First-principles data

monoclinic Y2Br3 (yttrium bromide) (#12) / HSE06 / calculated least direct gap: 1.25 eV / calculated band gap with spin-orbit coupling: 1.18 eV
monoclinic Ho5Rh2O12 (holmium rhodium oxide) (#12) / HSE06 (remark: 4f levels left out) / calculated least direct gap: 0.85 eV
tetragonal Ti8GaC4 (titanium gallium carbide) (#87), S_i / r2SCAN / binding energy of one added S atom: 1.48 eV / volume that one added S atom takes up: 16.5 Å³ / change of the cell's net moment with one S atom added: 0.00 μB
orthorhombic PbZrS3 (lead zirconium sulfide) (#62) / HSE06+D3 / calculated least direct gap: 1.69 eV / calculated band gap with spin-orbit coupling: 1.65 eV / density: 5.83 g/cm³ / energy above competing phases: -24 meV/atom
monoclinic AgInAl4Se8 (silver indium aluminum selenide) (#5) / r2SCAN / volume: 25.8 Å³ per atom
orthorhombic Zr2AlSi (zirconium aluminum silicide) (#38), (001) surface / RPA, on RPBE's structures / adsorption energy of CO in the RPA: -1.50 eV
tetragonal La3MgAl2 intermetallic (#123) / r2SCAN / bulk modulus: 44 GPa
Co5Ru11 (P4/mmm), (100) surface / r2SCAN / surface energy: 2.74 J/m²